compound, space group, case, method, result
Hf3ZrS6Se2, "Pm, #6", -, r2SCAN+D3(BJ), lattice constant a 6.351 Å; lattice constant b 3.670 Å; lattice constant c 11.94 Å
MgBi2O6, "P42/mnm, #136", "Ni atom occupying a Bi lattice site (NiBi), 1/8 substitution", r²SCAN, lattice constant a 4.797 Å; lattice constant c 9.638 Å; mean distance from the doped site to its 6 nearest neighbours 1.902 Å; change in volume per atom -3.116 %
Zr3Co2Ga4, "C2/m, #12", -, r²SCAN, lattice constant a 9.998 Å; lattice constant b 4.069 Å; lattice constant c 7.761 Å; density 7.512 g/cm³; mean distance to the nearest neighbour 2.475 Å; β of the conventional cell 110.1 °
SrLa2Cu6, "P6/mmm, #191", -, r²SCAN, lattice constant a 7.426 Å; lattice constant c 3.968 Å; density 6.543 g/cm³; mean distance to the nearest neighbour 2.688 Å; mean distance from Cu to its 3 nearest neighbours 2.475 Å